Simulation summary

W2C [P-31m], (11-20) surface, 7.8 Å film by r²SCAN+SOC → work function 3.95 eV; vs observed: W2C (phase not stated): work function = 3.8 eV
ordered PtS0.5Se1.5, atomically thin sheet by PBEsol → ionization energy 5.85 eV
Cd3HgZnS5 [R3m, no. 160], (11-20)-oriented surface, t_film = 6.1 Å by r²SCAN+D3(BJ)-ATM → surface energy 0.53 J/m2
La2PtPd, film with its surfaces parallel to the (11-20) planes, around 8 Å thick, {110} surface in the parent cubic setting by r²SCAN → density of states within about 0.2 eV of the Fermi level 0.728 states/eV per atom
ordered AlAs0.75Sb0.25 [I212121, no. 24], S at the Sb position, 1-in-4 replacement by PBEsol (remark: doubtful) → net spin moment of the cell 0.333 μB, largest spin moment on one atom 0.021 μB
MgCuS2 [P3m1, no. 156], (11-20)-oriented surface, t_film = 7.6 Å by PET-MAD-S 1.6 (machine-learned potential) → surface energy 0.51 J/m2
NbPd2 [Immm, no. 71] by r²SCAN → lattice constant a 2.832 Å, lattice constant b 3.924 Å, lattice constant c 8.412 Å
Li2Ga2SeS3 [C2] by PBEsol → onset of strong absorption (10 per μm) 3.351 eV, reflectance at 589 nm 19.93 %, refractive index at 589 nm 2.613, extinction coefficient at 589 nm 0.000, refractive index at 193 nm 2.272, extinction coefficient at 193 nm 1.780
SiSn [P4322], (001) surface, 5.9 Å film, hydrogen-capped by PBEsol → calculated band gap 1.83 eV
NaPdO6I [P312, no. 149], (11-20)-oriented surface, t_film = 10.3 Å by WC (remark: doubtful: the gap is so narrow that the bands may be crossed or inverted) → calculated smallest direct gap 0.107 eV
HfSn2S4Se2 [C2/m, no. 12] by PET-OMat-S+D3(BJ) (machine-learned potential) (remark: without LO-TO splitting) → highest zone-center phonon frequency 321 cm-1
UN2 [Fm-3m], O substituting for N, 1 in 32 by PBEsol (remark: doubtful) → net spin moment of the cell 0.178 μB, largest spin moment on one atom 0.010 μB